According to transition-state theory on PBEsol, the Co monomer on Mo(110) with a quarter of the first-layer atoms replaced by Cr (remark: not checked against measurements; the program warned about an electronic state; functionals disagree on its spin; the added element's arrangement is assumed) has a rate per path of hopping in the easiest direction (25 °C) of 0.056 s⁻¹, a rate per path of hopping in the easiest direction (100 °C) of 30 s⁻¹, a rate per path of hopping in the easiest direction (250 °C) of 40000 s⁻¹ and a rate per path of hopping in the easiest direction (400 °C) of 2.1e+06 s⁻¹.
According to DFT-r2SCAN, an O atom (bonded to 1 In and 2 Ga at 1.85 to 2.13 Å) (the 2nd highest in coupling of 3 such) in amorphous indium-gallium oxide (1:2 In:Ga) (defect-free quenched configuration #8) (remark: such values missed their lab check; a learned potential made the glass) has a quadrupole coupling C_Q of ¹⁷O of 5.95 MHz and a field-gradient asymmetry η of 0.38.
According to RPBE//rev-vdW-DF2, the reaction CH3OH* → CH3O* + H* on Ru(10-15) precovered with 1.2 chd per nm² (1.69 nm² cell, chd: 1,3-cyclohexadiene) has an activation barrier from the adsorbed reactant of 0.53 eV and a reverse activation barrier from the separately adsorbed products of 1.30 eV.
At the RPBE on r2SCAN geometries level, a recoil event initiated on the aluminum sublattice of aluminum antimonide (F-43m, No. 216) (4-fold coordinated by Sb, 144 atoms in the cell, 0 K, knock-on direction ≈3° from [100] and 53° from an outward bond vector, Sb atom 4.7 Å ahead and 2.0 Å off that line, one run with recoil energy 14.3 eV) (remark: not checked against measurements; run without spin, though a magnetic state lies lower) shows an energy stored in the relaxed damage of 3.86 eV.
According to a mean-field microkinetic model on r2SCAN+rVV10//rev-vdW-DF2 (worse than guessing on published processes), thermal ALD of NiSi2 on Si-terminated NiSi2(111) from Ni(EtCp)2, then SiHCl3, then H2 (doses: 10 Pa for 2 s then 100 Pa for 10 s then 100 Pa for 10 s, with 5 s purges) (remark: this model missed its lab check; growth from the precursor alone may be false; the model has no sink for the precursor's carbon, so any that stays limits growth; saturation is unsure, as dense layers rebuild the surface; no growth of NiSi2; that may be false, as this functional puts deposition too far uphill; not yet steady) has a net Ni growth per cycle (200 °C) of 0.030 atoms/nm² and a net Si growth per cycle (200 °C) of 0.0091 atoms/nm².
At the DFT-HSE06 level, a defect pair of titanium incorporated on the zirconium sublattice and fluorine incorporated on the oxygen sublattice (Ti(Zr)–F(O)) in monoclinic zirconium dioxide (lowest formation energy configuration for each q) (remark: not checked against measurements) shows a transition level above valence band (0/-1) of 4.86 eV, a pressure coefficient of the transition level's height above the valence band (0/-1) of 23 meV/GPa and a pressure coefficient of the transition level's depth below the conduction band (0/-1) of -26 meV/GPa.
According to harmonic transition-state theory on rev-vdW-DF2, TiI4* dissociation into TiI3* and I* on Al-terminated Al3Ti(110) with 17.9 preadsorbed Ti atoms per nm² (1.4 nm² surface supercell) (remark: this method missed its lab check on clean surfaces' barriers; the program warned about an electronic state; it may split as it lands; may be too fast, as any rise to the separated fragments isn't counted) has a log10 of the forward rate constant in s⁻¹ (200 °C) of 12.2, a log10 of the forward rate constant in s⁻¹ (300 °C) of 12.3 and a log10 of the forward rate constant in s⁻¹ (400 °C) of 12.3.
According to LDA on r2SCAN+rVV10 geometries, a shorted metal-ferroelectric-metal structure of Pca2_1 HfO2(001) with Mo(110) as top and bottom electrodes (8 cation planes thick, bcc Mo strained to fit the film, abrupt single-domain model, polarization counted from cubic fluorite, with 1/2 O removed for each outermost cation at its top interface, polarized away from the top interface) (remark: the same calculation in HSE06 missed its lab check) has an electron barrier (interface that the polarization points away from) of 1.37 eV, an electron barrier (interface that the polarization points toward) of 2.11 eV, a hole barrier (interface that the polarization points away from) of 2.96 eV and a hole barrier (interface that the polarization points toward) of 2.22 eV.
According to r2SCAN on HSE06 geometries, lanthanum incorporated on the hafnium sublattice (La(Hf)) in polar orthorhombic hafnia (Pca21, No. 29) (0 charge state, S = 1/2, symmetry close to C1) (remark: a lower, rearranged state exists; the electron may be partly the host's own) has a net spin on all the Hf atoms of -0.02 electrons, a net spin on all the La atoms of 0.03 electrons and a net spin on all the O atoms of 0.99 electrons.
According to PBEsol ΔSCF on r2SCAN+rVV10 geometries, a surface O atom (bonded to Si, and to Cu of the adsorbate; 0.4 Å below the adsorbate-free surface's top heavy atom) beside the adsorbed product of the step O-Cu(hfac)* + HCOOH → O-Cu(O2CH)* + Hhfac (earlier: Cu(hfac)2 binds at O-H and loses hfac as Hhfac) on (101) face of alpha-cristobalite SiO2 carrying 4.9 hydroxyls per square nanometre as single silanols (θ = 0.61 nm⁻²) (remark: its lab check passed, but had no case like this; the product may have lower forms) has a core-level O 1s binding energy (from the vacuum level of the adsorbate-free surface, calibrated to one measured line) of 536.31 eV and a core-level O 1s binding-energy shift (relative to the substrate's own line) of -1.63 eV.
At the BEEF-vdW on rev-vdW-DF2 geometries level, an ordered monolayer of the alkyne C8H6 (R-C≡CH → RCC* + ½ H2, R = phenyl) on (0001) face of bare cobalt (3.81 molecules/nm², 2 per cell) (remark: not checked against measurements) shows a reaction energy per molecule (from the uncoated surface and the gas, negative if favourable) of -1.60 eV and a work function of the uncoated surface of 5.14 eV.
At the DFT-r2SCAN level, amorphous gallium zinc oxide (2:1 Ga:Zn) with one O replaced by F (relative to half a molecule each of F2 and O2, electron chemical potential at the CBM, O site with original nearest neighbours Ga at 1.81, 1.88 Å and Zn at 1.99 Å) (remark: a learned potential made the glass; not checked against measurements; one site in one model; includes a lasting rearrangement of the glass) shows a formation energy (charge +1) of -0.21 eV.
At the dielectric-dependent range-separated hybrid r2SCAN level, As substitutional at the Sn site of freestanding single-layer 1T-SnSe2 shows a most stable charge with Fermi level in mid gap of 0.00 e, a highest stable charge of 1 e and a lowest stable charge of -1 e.
At the PBEsol on rescaled r2SCAN geometries level, a freestanding (100) thin film (t = 1.06 nm) of titanium mononitride (Fm-3m, No. 225) (5 atomic layers thick, top surface covered by an ordered hydrogen overlayer at 5.6 atoms nm⁻², T = 300 K, current ∥ [001]) (remark: not checked against measurements) shows a ballistic conductance per width of 14.0 G₀/nm, a ballistic conductance per cross-sectional area of 1.03 ×10¹⁵ S/m², a ratio to the bulk's ballistic conductance per area of 0.911, a ratio to the bulk's conductivity (at the same constant relaxation time) of 0.813 and a ratio to the clean film's ballistic conductance (along the same crystal direction) of 0.864.
According to ωB97M-V/SMD//B3LYP-D4, the aqueous cleavage of the Si-N bond of Si(NHSiH3)F2-NHSiH3 (a cluster model of silicon nitride) by H2PO4⁻ (3 further explicit waters, etchant at 1 mol/L, associative path) (remark: this method missed its lab check) has an electronic energy of the reactant complex relative to the separated reactants of -34.7 kJ/mol, an electronic energy of the first transition state relative to the separated reactants (Si-O forms) of -26.8 kJ/mol, an electronic energy of the first intermediate relative to the separated reactants (adduct) of -69.8 kJ/mol, an electronic energy of the second transition state relative to the separated reactants (2 H transfers) of -37.3 kJ/mol, an electronic energy of the second intermediate relative to the separated reactants (adduct) of -76.1 kJ/mol and an electronic energy of the third transition state relative to the separated reactants (Si-N breaks) of -52.8 kJ/mol.
At the r2SCAN-D4/SMD//B3LYP-D4 with no outer waters level, the aqueous conversion of [Ce(H3SiO4)2(H2O)6]²⁺ (dodecahedral, singlet, ligand bound by 2 O, protonated at O ×6) to [Ce(H3SiO4)2(H2O)5]²⁺ (dodecahedral, singlet, ligand bound by 2 O and 1 OH, protonated at O ×5 and coordinated O) (balanced by liquid water; ligand, in any protonation state: silicate) (remark: not checked against measurements) shows a standard Gibbs energy change at 25 °C of 11.7 kJ/mol.
At the rev-vdW-DF2 on r2SCAN+rVV10 geometries level, one Si atom on free-standing monolayer hexagonal BN containing one divacancy (remark: barely checked against measurements; bonds of the sheet break open) shows an energy relative to an adatom on the pristine sheet (at its deepest site) of -7.95 eV.
According to CCSD(T)//ωB97X-D3(BJ), the gas-phase dissociative electron attachment e⁻ + HNsBu2 → CH3CH2CHNHCH(CH3)CH2CH3⁻ + CH3 (parent molecule: di-sec-butylamine) (remark: not checked against measurements) has a thermochemical threshold energy at 0 K of 3.62 eV.
According to TASK on r2SCAN geometries, wurtzite CdSe (P63mc) with Br on 6.25% of the Se sites (1.1×10²¹ cm⁻³) (periodic array of neutral dopants, at the undoped r2SCAN+rVV10 lattice, no spin-orbit coupling) (remark: the same calculation in HSE06 missed its lab check) has a rise of the absorption edge (undoped host with as many electrons in rigid bands) of 1.403 eV, an optical effective mass (undoped host with as many electrons in rigid bands) of 0.474 m_e and a unscreened plasma energy (undoped host with as many electrons in rigid bands) of 1.79 eV.
According to ωB97X-D3(BJ), the gas-phase protolysis Ti(CH3)2Cp2 + HCl → Ti(CH3)2CpCl + CpH has a reaction entropy at 298 K and 1 bar of 62.5 J/(mol K) and a zero-point contribution to the reaction enthalpy of -0.6 kJ/mol.
According to PBEsol on r2SCAN geometries, an extra Ca atom in borosilicate glass with four B to 15 Si (charge +2, Fermi level at mid-gap, mean over cells' lowest sites) (remark: not checked against measurements; the glass is a bond-switching model) has a solution energy (against bulk Ca) of -1.43 eV and a solution energy (against a free Ca atom) of -3.54 eV.
According to DFT-r2SCAN, nickel monosilicide (Pnma, No. 62) (structure type MnP, lattice parameters b < a < c, loaded normal to (010) under uniaxial strain conditions, zero lateral strain) (remark: past the first instability in r2SCAN) has a strain energy (at 15% tensile strain) of 172.4 meV/atom, a strain energy (at 18% tensile strain) of 236.7 meV/atom, a strain energy (at 21% tensile strain) of 306.4 meV/atom, a strain energy (at 24% tensile strain) of 379.9 meV/atom, a strain energy (at 27% tensile strain) of 456.0 meV/atom and a strain energy (at 30% tensile strain) of 534.6 meV/atom.
At the harmonic transition-state theory on r2SCAN+rVV10//rev-vdW-DF2 level, SiH2I2* → SiHI2* + H* on Si-terminated IrSi(011) (b < a < c) with 5.1 F nm⁻² preadsorbed (1.57 nm² surface supercell) (remark: the same calculation in rev-vdW-DF2 missed its lab check on clean surfaces' barriers; the saddle is mainly another motion than the bond's breaking) shows a log10 of the backward rate constant in s⁻¹ (300 °C, per site at unit coverages) of -5.2.
According to HSE06 ΔSCF on r2SCAN+rVV10 geometries, a surface In atom (bonded to 5 O, and to O of the adsorbate; 1.4 Å below the adsorbate-free surface's top heavy atom; one of 2 alike) beside the adsorbed product of the step OH* + AcOH → OAc* + H2O on surface-hydroxylated bixbyite-structured In2O3(111) bearing 3.4 bridge-bonded OH per nm² (θ = 0.56 nm⁻²) (remark: its calibration, in a metal, may not carry over; the product may have lower forms) has a core-level In 3d5/2 binding energy (from the vacuum level of the adsorbate-free surface, calibrated to one measured line) of 448.37 eV.